DFT results

Q: What does r²SCAN give for a Ga atom (bonded to 4 O at 1.83 to 1.88 Å) (the lower in coupling of 2 such) in amorphous In-Ga mixed oxide with a molar In-to-Ga ratio of 1:5 (sample 6, generated by quenching, no defect introduced) (remark: such values missed their lab check; a learned potential made the glass)?
A: The ⁷¹Ga quadrupole coupling constant (C_Q) is 12.9 MHz and the quadrupolar asymmetry is 0.77.

Task: estimate the HSE06 on r2SCAN geometries result for a Ga atom (bonded to 4 O; to 5 O without the defect; 3.40 Å from the defect) at interstitial H (charge -1; as a hydroxyl; nearest metals Ga at 2.4 Å, Ga at 2.6 Å, In at 2.7 Å, Ga at 2.9 Å and In at 2.9 Å) in amorphous In-Ga mixed oxide with a molar In-to-Ga ratio of 1:2 (remark: such values missed their lab check; a learned potential made the glass; metals trap two of the electrons, and in HSE06 such forms are almost never as stable as charge +1; includes a lasting rearrangement of the glass).
Answer: ⁷¹Ga quadrupole coupling constant (C_Q) 20.6 MHz